- Zr2Si (I4/mcm), Zr-Si divacancy: GGA-PBEsol (remark: the same calculation in r2SCAN missed its lab check on diffusion in compounds; its lowest form is 2 × Si vacancy plus Si on Zr's site) E$_{sp}$ − E$_{unrec}$ (∥ c), saddle point minus unreconstructed defect 0.77 eV
- lone cadmium atom on a free-standing one-layer 1T-ZrS$_{2}$ membrane with two S vacancies, one in each face and as near each other as possible, where it lands: r²SCAN+rVV10 (remark: this method missed its lab check) magnitude of z relative to the sheet midplane 2.02 Å
- adsorbate-free β-phase Ga$_{2}$O$_{3}$(010), ordered monolayer of the thiol C12H26S (R-SH → RS* + H*, R = dodecyl, H* on a surface anion), 2.91 molecules per nm², 2 per cell: BEEF-vdW on rev-vdW-DF2 geometries (remark: this kind of calculation missed its lab check; such changes were mostly too negative) surface-dipole contribution to the work function change on coating (vacuum-level step, no band bending) -1.20 eV
- adsorbate-free Ru(0001), C atom (in C14H17Ru; bonded to H, 2 C and Ru, and to 2 Ru of the surface) of the adsorbed product of the step Ru(EtCp)2 → C14H17Ru* + H* (Ru(EtCp)2 dissociates at a C-H bond of an ethyl's CH3), coverage 0.99 per nm²: r²SCAN ΔSCF on r²SCAN+rVV10 geometries (remark: not checked against measurements; the product may have lower forms) core-level C 1s binding-energy shift (relative to C bonded to H, 2 C and Ru in gaseous Ru(EtCp)2, the lower in binding energy of 2 such, after adding the adsorbate-free surface's work function) 0.73 eV, initial-state part of the C 1s shift (relative to C bonded to H, 2 C and Ru in gaseous Ru(EtCp)2, the lower in binding energy of 2 such, after adding the adsorbate-free surface's work function) 3.03 eV, final-state (screening) part of the C 1s shift (relative to C bonded to H, 2 C and Ru in gaseous Ru(EtCp)2, the lower in binding energy of 2 such, after adding the adsorbate-free surface's work function) -2.30 eV
- indium gallium oxide (amorphous, 1 In per 2 Ga), O atom (bonded to 1 In and 2 Ga; 2.57 Å from the defect) at an O vacancy holding one H (charge -1; as H on metal; the missing O was bonded to 3 Ga; nearest metals Ga at 1.9 Å, Ga at 2.2 Å, Ga at 2.5 Å, Ga at 2.5 Å and Ga at 2.9 Å): r²SCAN (remark: such values missed their lab check; a learned potential made the glass; metals trap two of the electrons, and in HSE06 such forms are almost never as stable as charge +1; includes a lasting rearrangement of the glass) ¹⁷O quadrupole coupling C_Q (eQV_zz/h) 4.39 MHz, EFG asymmetry parameter η 0.19
- Al$_{2}$SiO$_{5}$ glass, one Kr atom, at one cell's lowest site, centred 2.91 Å from the nearest atom of the undisturbed glass, closest contact Kr to O 3.01 Å, at rest: r²SCAN+rVV10 (remark: a learned potential made the glass) net Bader charge of the krypton atom 0.00 e, largest shift in position of a host atom 0.11 Å, strain energy of the glass network 0.04 eV
- decomposition of chemisorbed or physisorbed SiF$_{3}$CH$_{3}$ to surface-bound SiF$_{2}$CH$_{3}$ and F on Si/Ti-terminated Ti$_{5}$Si$_{3}$(0001): harmonic transition-state theory on RPBE//rev-vdW-DF2 (remark: the program warned about an electronic state) log10(k$_{1}$/s⁻¹), forward step, T = 200 °C 12.6, log10(k$_{1}$/s⁻¹), forward step, T = 300 °C 12.6, log10(k$_{1}$/s⁻¹), forward step, T = 400 °C 12.6, log10 of the reverse rate constant in s⁻¹ at 300 °C, per site at unit coverages 0.7, log10 of the reactive uptake coefficient per gas-surface collision at T = 300 °C -1.4
- hexagonal La2O3 (P-3m1), Ge on La's site next to Si on La's site, charge -1, spin 1/2, about C1 symmetry, nucleus: O with 3 La at 2.24 to 2.32 Å, 3.15 Å from the atom with the most spin: HSE06 (remark: this charge is never the stable one) ¹⁷O A$_{iso}$ -12.5 MHz, ¹⁷O anisotropic hfi parameter (A∥ − a)/2 -2.22 MHz, oxygen-17 quadrupole coupling constant (QCC) 1.04 MHz, EFG asymmetry parameter η 0.60, integrated spin magnetization in the atom's Voronoi volume 0.025 electrons, atomic s spin population ρ$_{s}$ (PAW sphere) 0.001 electrons